tetragonal La2Ir2Pt2P3 (I-4m2, no. 119) by HISS → theoretical E_g 0.00 eV
orthorhombic YRhZn2Cd2 (Imm2, no. 44) by PBEsol → E_f -0.29 eV atom⁻¹
monoclinic Ca2MnWO6 (P21/c, no. 14), Nb_{W}, 1 out of 4 by PBEsol+DMFT (remark: not the ground state) → largest long-lived d-shell local moment in the paramagnetic state 4.761 Bohr magnetons, largest instantaneous d-shell moment m_inst 4.785 Bohr magnetons
Sn4GeS4Se6 (Cm), sheet, 2 layers by r2SCAN+D3(BJ) → nearest-neighbor distance averaged over all atoms 2.581 angstrom, thickness d from the bottommost to the topmost atom 9.446 angstrom, average spacing between adjacent layers 6.151 angstrom
Ti5InGa2 (I4/mcm), neutral In vacancy, 32-atom cell by r2SCAN → mean density of states in a window of roughly ±0.4 eV centred on E_F 1.039 states/eV per atom
rhombohedral Sr3CoRuO6 (R-3c, no. 167) by HSE06 → theoretical widest DOS gap near the Fermi level E_F 1.641 eV, theoretical HOMO-LUMO energy gap ΔE_HL 1.641 eV, largest atomic spin magnetic moment 2.719 Bohr magnetons
cubic Zr4O (Pm-3m, no. 221), V_{Zr}⁰ (12-fold site), supercell size: 40 atoms, chemical potential limit: O-rich by AM05 (remark: doubtful: it includes the strain energy of another functional's geometry) → E_f 1.60 eV
(110) tetragonal ordered In0.5Al0.5Bi surface (I-42d, no. 122), slab thickness = 9.3 Å by LAK (remark: doubtful: it includes the strain energy of another functional's geometry) → surface energy per unit area 0.36 J/m²